Computed values

According to hybrid DFT (HSE06), an interfacial As-vacancy–F complex in the coherently strained In0.5Ga0.5As/InP(001) heterostructure (0.8 Å from interface 1 on the In0.5Ga0.5As side) (remark: one site in one model; its depth differs with its charge) has a net spin moment (charge state 0) of 0.00 μB, a length of the F atom's shortest bond, to Ga (charge state 0) of 1.917 Å and an intrinsic atomic orbital (IAO) charge of the F atom (charge state 0) of -0.53 e.